First-principles data

## NbFe₂B₄ (space group No. 71)
SevenNet-0 (machine-learned potential) results
remark: without LO-TO splitting
maximum zone-center phonon frequency (no LO-TO splitting): 654 cm⁻¹